DFT results

Ga3 Lu1 Zr4 [Cmcm, orthorhombic] by r²SCAN => formation energy -0.56 eV per atom
Sr2AlSbO6 [R-3m] by r²SCAN => formation energy -2.74 eV per atom
Cu3 Mn1 S2 Se2 [Cmm2, orthorhombic] by r²SCAN => formation energy -0.41 eV per atom
Na3 Po2 Se4 Y3 [R3m, rhombohedral] by r2SCAN+rVV10 => formation energy -1.73 eV per atom
orthorhombic Y2TiO5 by HSE06 => formation energy -3.60 eV per atom
Ga2 Rh1 Ru1 Y2 [Pmn2_1, orthorhombic] by PBE => formation energy -0.72 eV per atom
MnPd2O6 [Pm] by r2SCAN+U => formation energy -0.95 eV per atom
K2 La1 Li1 P2 [P-4m2, tetragonal] by r²SCAN => formation energy -0.91 eV per atom
Se1 Te8 [C2, monoclinic] by r2SCAN+rVV10 => formation energy -0.01 eV per atom
SiP2 [Pnma] by r2SCAN+rVV10 => formation energy -0.06 eV per atom
Co1 O4 Te1 [Pnc2, orthorhombic] by r2SCAN+rVV10 => formation energy -1.17 eV per atom
Ge1 Ir1 Se3 [R-3, rhombohedral] by vdW-DF3-opt2 => formation energy -0.24 eV per atom
sodium alanate [Cmcm, orthorhombic] by PBE => formation energy -0.13 eV per atom; vs experiment: NaAlH4 (I41/a): formation enthalpy -115.5 kJ/mol, or -0.1995 eV/atom (298 K)
HfTiNi6 [P-6m2] by r²SCAN => formation energy -0.45 eV per atom
LuThPd2 [Amm2] by PBEsol => formation energy -0.83 eV per atom
Sm1 Tl1 Zn1 [P6_3/mmc, hexagonal] by r²SCAN => formation energy -0.44 eV per atom
Li7Sn3 [P21/m] by r²SCAN => formation energy -0.43 eV per atom
Ti2ON2 [Ibca] by r2SCANh => formation energy -2.16 eV per atom
cubic perovskite TlGeBr3 by HSEsol => formation energy -0.67 eV per atom
Ta1 Te1 [R3m, rhombohedral] by r²SCAN => formation energy -0.15 eV per atom
FeBrCl [P63mc] by r2SCAN+rVV10 => formation energy -0.92 eV per atom
cobalt diphosphide [Pnnm, orthorhombic], spin polarization neglected by PBE => formation energy -0.53 eV per atom
BaTe3 [P-421m] by r2SCAN+rVV10 => formation energy -1.08 eV per atom
Ba1 La1 O6 Ru2 [Cmmm, orthorhombic] by r²SCAN => formation energy -2.18 eV per atom
Al1 Bi1 O4 [I4_1md, tetragonal] by r²SCAN => formation energy -1.84 eV per atom
Li1 O1 Tl1 [P3m1, trigonal] by r²SCAN => formation energy -1.21 eV per atom
Bi3 Pt1 Rh1 Sb1 [C2/m, monoclinic] by r²SCAN => formation energy -0.21 eV per atom
LiSc2Pd [P4/mmm] by PBE => formation energy -0.38 eV per atom
Al1 Cu5 [P-62m, hexagonal] by r²SCAN => formation energy -0.14 eV per atom
antifluorite magnesium germanide by r²SCAN => formation energy -0.36 eV per atom; vs experiment: formation enthalpy -115 kJ/mol
spinel CdFe2O4 [Fd-3m] by r2SCAN+rVV10 => formation energy -1.56 eV per atom; vs experiment: formation enthalpy -1.584 eV/atom
Cs1 S3 Ta1 [P6_3mc, hexagonal] by r²SCAN => formation energy -1.35 eV per atom